[MACE-MPA-0 (machine-learned potential)] orthorhombic ordered Zr0.5Ti1.5N (space group Amm2, orthorhombic): formation energy per atom = -1.3 eV per atom
[PET-OMat-S (machine-learned potential)] monoclinic Zr3MnIn6 (space group Pm, monoclinic): formation energy per atom = -0.2 eV per atom
[PBEsol+D3(BJ)] orthorhombic BeZnTe2 (space group Pmc2_1, orthorhombic): formation energy per atom = -0.3 eV per atom
[PBEsol] tetragonal Y2AuAg3 (space group P4mm, tetragonal): formation energy per atom = -0.5 eV per atom
[PBEsol] monoclinic Ag2CdSiSeTe3 (space group Cm, monoclinic): formation energy per atom = -0.2 eV per atom
[MACE-MPA-0 (machine-learned potential)] Cu2AgAuGa4O8 (space group C2/m): formation energy per atom = -1.4 eV per atom
[PBEsol] La2YLuO4Te2 (space group Amm2): formation energy per atom = -3.0 eV per atom
[PET-MAD-S 1.6 (machine-learned potential)] monoclinic MgCu5 (space group C2/m, monoclinic): formation energy per atom = 0.0 eV per atom